Simulation summary

When a Cl atom (bonded to Si, and to Ti of the surface) of intact adsorbed SiMe3Cl on bare anatase TiO2(101) (coverage 0.86 per nm²) is calculated with r2SCAN+rVV10 (remark: at best metastable, as a reacted form is lower), the Cl–Si bond length is 2.12 Å, the interatomic distance of the Cl-Ti bond (adsorbate to substrate) is 2.78 Å and the vertical offset Δz from the highest non-H atom of the pre-adsorption surface is 1.8 Å.